Simulation summary

(10-12) Y2Pt3Cu surface (P63/mmc, no. 194) by RPBE => RPBE adsorption energy of O -1.90 eV, RPBE adsorption energy of CO -1.36 eV, ΔE(*O) − ΔE(*CO) (GGA-RPBE) -0.547 eV
K2NiF4-type K2MgF4 by r2SCAN+rVV10 => shear modulus μ 29 GPa, modulus of elasticity 74 GPa
YSb3Te6 (P21/m) by r2SCAN => ΔH_f -0.49 eV atom⁻¹
Sc2Ti2O7 (C2/m, no. 12), Rh incorporated on the Ti sublattice by the study of a defect in HSE06 (with r2SCAN's lattice and size correction) => HSE06 donor charge transition level below the conduction band minimum 3.39 eV, HSE06 defect acceptor level above the VBM 2.97 eV, depth of the deepest CTL from the closest band edge (HSE06 hybrid functional) 2.55 eV